DFT results

- BaCu2Sn2 in C2/m, #12: r²SCAN average distance from the Ba site to its 16 nearest neighbors 3.667 Å